When a Pd-for-Ge substitution (Pd_Ge) in rutile germanium dioxide (P42/mnm) (spin state with total moment 0 μB for defect charge 0 and 1 μB for defect charge -1) is calculated with HSE06 + one-dimensional multiphonon theory (remark: such values missed their lab check badly, and real capture can be far faster), the electron trapping cross-section at 300 K, direct multiphonon mechanism, trap charge 0 before capture is 1.4e-15 cm², the electron trapping cross-section at 150 K, direct multiphonon mechanism, trap charge 0 before capture is 2.1e-15 cm², the electron trapping cross-section at 450 K, direct multiphonon mechanism, trap charge 0 before capture is 1.1e-15 cm², the direct multiphonon electron capture coefficient at 300 K for the defect in charge state 0 is 3.1e-08 cm³/s and the E_σ for electron capture near 300 K, initial charge state q = 0 is -0.02 eV. When a N-for-O substitution (N_O) in theta-alumina (on O bonded to 3 Al at 1.79 Å on average, magnetization 0 μB per cell at charge +1 and 1 μB per cell at charge 0) is calculated with DD-r2SCAN + one-dimensional multiphonon theory with HSE06 coupling (remark: a lower electronic state was found; near or past the s-wave limit, so it only shows fast capture; such values missed their lab check badly, and real capture can be far faster), the hole-capture cross section of the 0 charge state at 300 K, direct multiphonon process is 5.5e-14 cm². When the P-Sc pair (P_N–Sc_Ga) in gallium nitride (GaN) (spin state with total moment 1 μB for defect charge +1 and 0 μB for defect charge 0) is calculated with HSE06 + one-dimensional multiphonon theory (remark: the pair isn't bound at some charges; from an extrapolated curve; such values missed their lab check badly, and real capture can be far faster), the hole-capture cross section of the 0 charge state at 300 K, direct multiphonon process is 1.4e-16 cm², the hole-capture cross section of the 0 charge state at 150 K, direct multiphonon process is 2.2e-16 cm², the hole-capture cross section of the 0 charge state at 450 K, direct multiphonon process is 1.1e-16 cm², the direct multiphonon hole capture coefficient at 300 K for the defect in charge state 0 is 1.5e-09 cm³/s and the local Arrhenius activation energy of the cross-section for capturing a hole at charge 0, near 300 K is -0.02 eV. We ran DD-r2SCAN + one-dimensional multiphonon theory with HSE06 coupling on a Rh-for-Hf substitution (Rh_Hf) in HZO (HfZrO4) (Pc) (μ_tot(q = -3) = 0 μB, μ_tot(q = -4) = 1 μB, q = -3 in a metastable atomic configuration) (remark: it has rearranged away from the named sites; a lower electronic state was found; one charge is never the lowest (negative U); the repulsion is overstated; such values missed their lab check badly, and real capture can be far faster) and found that its electron trapping cross-section at 300 K, direct multiphonon mechanism, trap charge -3 before capture is 2e-20 cm². We ran HSE06 + one-dimensional multiphonon theory on the Al-Al pair (Al_Si–Al_Si) in silicon (Si) (spin state with total moment 1 μB for defect charge -1 and 0 μB for defect charge -2) (remark: the pair isn't bound at some charges; from an extrapolated curve; other routes probably dominate; such values missed their lab check badly, and real capture can be far faster) and found that its hole-capture cross section of the -2 charge state at 300 K, direct multiphonon process is 3e-24 cm², its hole-capture cross section of the -2 charge state at 450 K, direct multiphonon process is 7.8e-23 cm², its direct multiphonon hole capture coefficient at 300 K for the defect in charge state -2 is 4.7e-17 cm³/s and its local Arrhenius activation energy of the cross-section for capturing a hole at charge -2, near 300 K is 0.19 eV. When a Re-for-W substitution (Re_W) in 2H-tungsten diselenide (P63/mmc) (spin state with total moment 0 μB for defect charge +1 and 1 μB for defect charge 0) is calculated with DD-r2SCAN + one-dimensional multiphonon theory with HSE06 coupling (remark: from an extrapolated curve; near or past the s-wave limit, so it only shows fast capture; such values missed their lab check badly, and real capture can be far faster), the electron trapping cross-section at 300 K, direct multiphonon mechanism, trap charge +1 before capture is 3.8e-14 cm². We ran DD-r2SCAN + one-dimensional multiphonon theory with HSE06 coupling on the Cu-vacancy pair (Cu_Zn–V_O) in zinc oxide (ZnO) (spin state with total moment 0 μB for defect charge +1 and 1 μB for defect charge 0) (remark: a lower electronic state was found; one charge is never the lowest (negative U); one vibration describes it poorly; from an extrapolated curve; other routes probably dominate; near or past the s-wave limit, so it only shows fast capture; such values missed their lab check badly, and real capture can be far faster) and found that its electron trapping cross-section at 300 K, direct multiphonon mechanism, trap charge +1 before capture is 2.7e-13 cm². When a Bi-for-B substitution (Bi_B) in cubic boron arsenide (spin state with total moment 0 μB for defect charge +2 and 1 μB for defect charge +1) is calculated with r2SCAN + one-dimensional multiphonon theory with HSE06 coupling (remark: other routes probably dominate; such values missed their lab check badly, and real capture can be far faster), the hole-capture cross section of the +1 charge state at 300 K, direct multiphonon process is 5.3e-23 cm².